Compound & Case & Theory & Shortest bond from adsorbate Rh to surface Rh [Å] & Minimum adsorbate–surface C–Rh distance [Å] & Minimum adsorbate–surface O–Rh distance [Å] & Longest C–C bond in the adsorbed species [Å] & Maximum Rh-O bond length within the adsorbate [Å] & Maximum C-O bond length within the adsorbate [Å] \\
\hline
Rh(acac)(cod) adsorbed on Rh(111) & acac: acetylacetonate, cod: 1,5-cyclooctadiene & rev-vdW-DF2 & 3.01 & 2.15 & 2.09 & 1.54 & 2.13 & 1.39 \\